Calculated properties

| formula | space group | system | theory | remark | result |
|---|---|---|---|---|---|
| Al2CoCu | P4/mmm | - | DFT (r2SCAN) | - | volume 12 Å³ per atom |
| copper monoxide | P42/mnm, #136 | - | DFT (PBEsol) | doubtful: the cell is unstable against strain in DFT | elastic constant C11 193.0 GPa; elastic constant C12 128.8 GPa; elastic constant C13 130.1 GPa; elastic constant C33 177.1 GPa; elastic constant C44 -25.80 GPa |
| EuSrSeTe | R3m, #160 | -3% uniaxial strain along [0001] | DFT (PBE) | doubtful | density of states within about 0.2 eV of the Fermi level 0.462 states/eV per atom; spin polarisation near the Fermi level 84.85 % |
| In3GaSe3S | P3m1, #156 | +2.25% shear strain between [1-100] and [0001] | hybrid DFT (HSE06) | - | computed band gap 1.3 eV |